We ran r2SCAN+rVV10 on tetragonal Cs2ZrI5Br (I4mm, No. 107) and found that its electron effective mass m* is 1.30 m₀.
We ran r2SCAN+U on monoclinic Sr2UZrO6 (P21/c, No. 14) and found that its electron effective mass m* is 2.30 m₀.
When rhombohedral Na3LiZr3Se8 (R-3m, No. 166) is calculated with DFT-r2SCAN, the electron effective mass m* is 0.69 m₀.
When cubic Na4HF3 (Pm-3m, No. 221) is calculated with DFT-r2SCAN, the electron effective mass m* is 0.84 m₀.
We ran r2SCAN+rVV10 on orthorhombic CaYAgTe2S (Cmcm, No. 63) and found that its electron effective mass m* is 0.60 m₀.
We ran r2SCAN+rVV10 on orthorhombic RbH2Cl (Pmmn, No. 59) and found that its electron effective mass m* is 0.86 m₀.
When tetragonal CsHgBr2 (I-42m, No. 121) is calculated with r2SCAN+rVV10, the electron effective mass m* is 0.30 m₀.
When Sr4Hf3O10 (I4/mmm) is calculated with DFT-r2SCAN, the electron effective mass m* is 0.54 m₀.